[PBEsol on HSE06 geometries] monoclinic ZrO2 in P21/c, Ca on Zr's site next to Ta on Zr's site, charge 0, spin 1/2, about C1 symmetry, nucleus: Zr with 7 O at 2.04 to 2.27 Å, 2.13 Å from the atom with the most spin (remark: this charge is never the stable one; the isotropic part is numerically unsure by about 3 MHz; the isotropic part lacks core polarization): isotropic component of the ⁹¹Zr hyperfine tensor = 8.58 MHz